Computed values

* ordered In0.25Ga0.75Sb0.25As0.75 [Amm2], under 2 GPa: r²SCAN lowest Γ-point phonon frequency excluding acoustic modes (imaginary reported as negative) 46.32 cm-1